| crystal | space group | case | method | theoretical band gap [eV] |
|---|---|---|---|---|
| Sr2AuSb | Fm-3m | (110) surface, 13.7 Å film | HISS+SOC | 0.53 |
| Sr3Ca4Zn | P4/mmm | (110) surface, 13.7 Å film | hybrid DFT (HSE06) | 0.00 |
| OsMgO4 | Cmmm, #65 | (010)-oriented surface, 9.7 Å thick film | r²SCAN+D3(BJ) | 0.00 |
| PdPt4Ru | P4/mmm, #123 | - | r²SCAN+D3(BJ) | 0.00 |